Simulation summary

Within transition-state theory on rev-vdW-DF2//r²SCAN+rVV10, the etch step (*Si)(*SiF)SiF2 + F2(g) → (*Si)SiF3 + *SiF2 (F2 breaking the Si-Si chain bond; once the site has reacted with 1 F2) on slab of Si(110) whose top-layer atoms are each capped with one F (1.25 nm² cell) (remark: r2SCAN+rVV10 missed its lab check on barriers; a lower path may exist; for an etchant aimed at that atom, though a free one may go elsewhere) is found to have a base-10 logarithm of the reaction rate in s⁻¹ per unoccupied site, starting from the gaseous reactant at 1 Torr and 25 °C of 4.7, a base-10 logarithm of the reaction rate in s⁻¹ per unoccupied site, starting from the gaseous reactant at 1 Torr and 250 °C of 4.2 and a base-10 logarithm of the reaction rate in s⁻¹ per unoccupied site, starting from the gaseous reactant at 1 Torr and 600 °C of 4.0.
gaseous SiH3Ph (name: phenylsilane) was studied in G0W0@ωB97X-D3(BJ)//ωB97X-D3(BJ), where its BE of occupied level 1 (levels counted from the highest, degeneracies grouped) equals 9.4 eV, its BE of occupied level 2 (levels counted from the highest, degeneracies grouped) equals 11.2 eV, its BE of occupied level 3 (levels counted from the highest, degeneracies grouped) equals 12.3 eV, its BE of occupied level 4 (levels counted from the highest, degeneracies grouped) equals 12.4 eV, its BE of occupied level 5 (levels counted from the highest, degeneracies grouped) equals 12.5 eV and its BE of occupied level 6 (levels counted from the highest, degeneracies grouped) equals 12.9 eV.
Within RPBE//rev-vdW-DF2, the reaction Ru(cymene)(tmm)* → Ru(tmm)* + cymene* on Ru(0001) precovered with 3.8 NH per nm² (1.59 nm² cell, cymene: p-cymene, tmm: trimethylenemethane) (remark: the path may rise further; only an estimate, as no saddle converged; the reactant is unbound in this method, so this means little) is found to have an activation energy from the adsorbed reactant of 0.90 eV.
The band of the umbrella of CH3 bonded to Si (3 modes per cell) at the reacting site after the step S-H* + SiMe3(NMe2) → S-SiMe3* + HNMe2 on Ge(100)-(2×1), with one SH and one H on each dimer, and every SH on the same side of the row (1.3 nm² cell) was studied in r²SCAN+rVV10 (remark: the product may have lower forms), where its intensity-weighted ⟨ν̃_harm⟩ equals 1263 cm-1 and its ω_harm (D in place of H) equals 1005 cm-1.